At the PBEsol level, the (001) face of cubic manganese disulfide [Pa-3, #205] (slab thickness = 5.4 Å) shows an electron work function of 4.75 eV. According to r2SCAN, the (010) face of orthorhombic RuGeO4 [Cmmm, #65] (slab thickness = 9.5 Å) has an electron work function of 6.40 eV. At the PW91 level, the (11-20) face of rhombohedral RhRu [R-3m, #166] (slab thickness = 5.3 Å) shows an electron work function of 4.73 eV. At the PBEsol level, the (010) face of orthorhombic Ga2ZrScGe2 [Amm2, #38] (slab thickness = 9.7 Å) shows an electron work function of 4.14 eV. According to MS2, a sheet of BaSrHf2Se12 (remark: doubtful) has an electron work function of 5.69 eV. At the PBE level, the (010) face of monoclinic Al2CuNi [Cm, #8] (slab thickness = 7.3 Å) shows an electron work function of 4.23 eV. At the r2SCAN level, the (11-20) face of trigonal CrMo2WN4 [P-3m1, #164] (slab thickness = 4.2 Å) (remark: doubtful) shows an electron work function of 4.09 eV. According to PBEsol, the (001) face of monoclinic VHfO4 [P21/c, #14] (slab thickness = 15.3 Å) has an electron work function of 4.25 eV.